{"compound": "hexagonal samarium phosphate", "method": "r2SCAN", "Pugh's ductility index (B/G)": 1.90, "speed of longitudinal sound waves [km s⁻¹]": 6.46, "transverse acoustic velocity [km s⁻¹]": 3.59, "average elastic wave velocity vm [km s⁻¹]": 4.00, "Debye temperature [K]": 483, "theoretical minimum κL [W/m·K]": 1.2}
{"compound": "Sr2RhAu", "space_group": "P21/m", "method": "r2SCAN", "remark": "metallic, and in good metals electrons carry most of the heat", "Pugh's ductility index (B/G)": 2.09, "speed of longitudinal sound waves [km s⁻¹]": 3.13, "transverse acoustic velocity [km s⁻¹]": 1.70, "average elastic wave velocity vm [km s⁻¹]": 1.89, "Debye temperature [K]": 187, "theoretical minimum κL [W/m·K]": 0.40}
{"compound": "Gd2Ti4O11", "space_group": "C2/c", "method": "r2SCAN", "Pugh's ductility index (B/G)": 2.24, "speed of longitudinal sound waves [km s⁻¹]": 6.61, "transverse acoustic velocity [km s⁻¹]": 3.50, "average elastic wave velocity vm [km s⁻¹]": 3.91, "Debye temperature [K]": 510, "theoretical minimum κL [W/m·K]": 1.5}
{"compound": "Ti3Co2Pt", "space_group": "P4/mmm", "method": "r2SCAN", "remark": "metallic, and in good metals electrons carry most of the heat", "Pugh's ductility index (B/G)": 2.65, "speed of longitudinal sound waves [km s⁻¹]": 5.42, "transverse acoustic velocity [km s⁻¹]": 2.72, "average elastic wave velocity vm [km s⁻¹]": 3.05, "Debye temperature [K]": 374, "theoretical minimum κL [W/m·K]": 1.0}